First-principles data

[PBEsol] tetragonal S5TaV (I4mm, no. 107): calculated density = 3.009 g/cm^3, mean NN distance = 2.210 Å, a-axis length = 6.249 Å, cell length c = 11.08 Å, average S-site bond length (2 nearest neighbors) = 2.266 Å
[PET-OMat-S (machine-learned potential)] tetragonal Fe2IrNi (P4/mmm, no. 123): elastic stiffness coefficient c11 = 174.1 GPa, elastic stiffness coefficient c12 = 173.9 GPa, elastic stiffness coefficient c13 = 133.2 GPa, elastic stiffness coefficient c33 = 266.2 GPa, elastic stiffness coefficient c44 = 97.05 GPa
[PBEsol] trigonal CNNbTa (P3m1, no. 156) (remark: without LO-TO splitting): highest optical phonon frequency at Γ = 688 1/cm
[r²SCAN+rVV10] Ga2NP (P-6m2) (remark: doubtful): DOS within ~0.2 eV of EF = 0.033 states/eV per atom
[GFN1-xTB (tight binding)] zirconium(IV) selenide (ZrSe2), sheet, +6% uniaxial strain in its plane, at right angles to a shortest lattice vector, other dimensions held (remark: without LO-TO splitting): highest optical phonon frequency at Γ = 191 1/cm
[PBE] ordered Ge0.5Sn0.5Se2, sheet, +2.4% biaxial strain in its plane: VBM depth below vacuum = 6.04 eV
[HSE06] InVO4 (I41/a): computed minimum direct band gap = 3.199 eV
[PBE] CoAgAl2 (P4/mmm): lowest zone-center optical phonon frequency (negative if imaginary) = 80.86 1/cm
[EAM (force field)] orthorhombic Fe7NiPt8 (Cmmm, no. 65): volume = 12.8 Å³ per atom
[SevenNet-0 (machine-learned potential)] In2GaSb2As (P3m1): GH = 13.22 GPa, Hill-averaged Young's modulus = 35.60 GPa, elastic stiffness coefficient c11 = 55.73 GPa, elastic stiffness coefficient c12 = 29.67 GPa, elastic stiffness coefficient c13 = 29.26 GPa, elastic stiffness coefficient c33 = 61.42 GPa
[PBE] trigonal CdNSbSi (P3m1, no. 156), +1.5% uniaxial strain along [1-100]: a-axis length = 3.952 Å, cell length c = 6.552 Å, calculated density = 5.228 g/cm^3, mean NN distance = 2.095 Å, distance from silicon to the closest atom in its first coordination shell = 1.711 Å, first-shell Si bond distance (max.) = 1.711 Å
[revTPSS] orthorhombic Ge4Si4Ti3V (Imm2, no. 44): heat of formation = -0.44 eV per atom